Compound & Space group & Case & Method & Remark & net magnetic moment change Δμ [μB] \\
\hline
Ca2MgPd2 & Immm & neutral Ca vacancy, Ca-rich & DFT (r2SCAN) & ends as Mg on Ca's site beside a vacancy of Mg & 0.0 \\
WMn2B4 & Immm & neutral Mn vacancy, Mn-rich & DFT (r2SCAN) & ends as W on Mn's site beside a vacancy of W & 0.7 \\
La2MnZrS6 & P21/c & neutral Zr vacancy, Zr-rich & DFT (r2SCAN) & ends as Mn on Zr's site, 4.8 Å from a vacancy of Mn & 8 \\
HfNi5 & F-43m & neutral Hf vacancy, Hf-rich & DFT (r2SCAN) & ends as Ni on Hf's site beside a vacancy of Ni & 3.5 \\
V2WO8 & Cm & neutral W vacancy, W-rich & DFT (r2SCAN) & ends as another defect, in which one V atom has moved into the empty site & 0.0 \\
CoS$_{8}$Ti$_{4}$ & C2/m, #12 & neutral $\mathrm{Vac_{Ti}}$ center, site 4h at 0 0.26 0.5, Ti-rich & DFT (r2SCAN) & ends as Co on Ti's site, 4.5 Å from a vacancy of Co & -0.9 \\
HfZrMnIr & F-43m & neutral Ir vacancy, Ir-rich & DFT (r2SCAN) & ends as Mn on Ir's site beside a vacancy of Mn & 0.0 \\
L10 CoPt & P4/mmm, #123 & neutral $\mathrm{Vac_{Pt}}$ center, Pt-rich & DFT (r2SCAN) & ends as Co on Pt's site, 4.6 Å from a vacancy of Co & -0.6 \\